Computed values

* h-boron nitride, N$_\text{B}$ center, at the measured lattice, charge +2, atom: B with 3 N at 1.41 to 1.52 Å, 2.5 Å from the defect: HSE06 ΔSCF on r²SCAN geometries (remark: such values missed their lab check, which had only other elements) change in boron 1s binding energy from its perfect-crystal value 2.76 eV